Simulation summary

Calculations on Hf4AlC2 (space group Cmcm) with DFT-r2SCAN yield a CIE 1976 lightness of 71, an a* value of 2, a b* value of -1 and a chroma C* of 3. With DFT-r2SCAN, we obtain for Ca7Ga3N2 (space group Cmmm) a CIE 1976 lightness of 67, an a* value of -2, a b* value of -1 and a chroma C* of 2. With DFT-r2SCAN, we obtain for Pt3GaB (space group R32) a CIE 1976 lightness of 81, an a* value of -1, a b* value of 7 and a chroma C* of 7. With DFT-r2SCAN, we obtain for SrLa2Ni4Ga2 (space group C2/m) a CIE 1976 lightness of 78, an a* value of 0.00, a b* value of 2 and a chroma C* of 2. With DFT-r2SCAN, we obtain for CaScAgAu (space group F-43m) a CIE 1976 lightness of 77, an a* value of 1, a b* value of 10 and a chroma C* of 10. With DFT-r2SCAN, we obtain for Mg3Ir4Ge4 (space group Immm) a CIE 1976 lightness of 75, an a* value of 2, a b* value of 3 and a chroma C* of 4. Calculations on La7Co2In2 (space group Cmmm) with DFT-r2SCAN yield a CIE 1976 lightness of 78, an a* value of 0.00, a b* value of 1 and a chroma C* of 1. With DFT-r2SCAN, we obtain for Nb4ZnGe (space group P4/mcc) a CIE 1976 lightness of 80, an a* value of 0.00, a b* value of 3 and a chroma C* of 3. Calculations on La2Pd4GeSi3 (space group P-4m2) with DFT-r2SCAN yield a CIE 1976 lightness of 75, an a* value of 1, a b* value of 4 and a chroma C* of 4. Calculations on Y2GaAlGe (space group Pmmn) with DFT-r2SCAN yield a CIE 1976 lightness of 75, an a* value of 0.00, a b* value of 8 and a chroma C* of 8. Calculations on SrIrSn3 (space group I4mm) with DFT-r2SCAN yield a CIE 1976 lightness of 77, an a* value of 1, a b* value of 1 and a chroma C* of 1. Calculations on CaCu2Ga2 (space group I4/mmm) with DFT-r2SCAN yield a CIE 1976 lightness of 86, an a* value of -4, a b* value of 8 and a chroma C* of 9. Calculations on Cr2NiRh2 (space group C2/m) with DFT-r2SCAN yield a CIE 1976 lightness of 87, an a* value of 0.00, a b* value of 2 and a chroma C* of 2. With r²SCAN+rVV10, we obtain for Sn2PTe (space group R-3m) a CIE 1976 lightness of 88, an a* value of 2, a b* value of 2 and a chroma C* of 3. Calculations on ScPt2Zn2 (space group P2_1/m) with DFT-r2SCAN yield a CIE 1976 lightness of 77, an a* value of 1, a b* value of 5 and a chroma C* of 6. With DFT-r2SCAN, we obtain for ZrWGe (space group Pnma) a CIE 1976 lightness of 76, an a* value of -1, a b* value of 3 and a chroma C* of 3. Calculations on ScMg2Ag (space group F-43m) with DFT-r2SCAN yield a CIE 1976 lightness of 74, an a* value of 2, a b* value of 1 and a chroma C* of 3. With DFT-r2SCAN, we obtain for La3Ni2Rh2Si4 (space group Immm) a CIE 1976 lightness of 73, an a* value of 4, a b* value of -2 and a chroma C* of 5. With DFT-r2SCAN, we obtain for BaMg6Ge2 (space group P4/mmm) a CIE 1976 lightness of 85, an a* value of 1, a b* value of -2 and a chroma C* of 2. With DFT-r2SCAN, we obtain for Ti2Be17 (space group P6_3/mmc) a CIE 1976 lightness of 76, an a* value of 4, a b* value of 2 and a chroma C* of 4. Calculations on ZrSn2 (space group P6222) with DFT-r2SCAN yield a CIE 1976 lightness of 79, an a* value of -2, a b* value of 2 and a chroma C* of 3. With DFT-r2SCAN, we obtain for Mo2NiRh6 (space group C2/m) a CIE 1976 lightness of 88, an a* value of 0.00, a b* value of -1 and a chroma C* of 1. With DFT-r2SCAN, we obtain for Sc4In3Si (space group Pmm2) a CIE 1976 lightness of 73, an a* value of -1, a b* value of 4 and a chroma C* of 4. Calculations on BaCu2Ga3 (space group Cmcm) with DFT-r2SCAN yield a CIE 1976 lightness of 81, an a* value of 0.00, a b* value of 1 and a chroma C* of 1.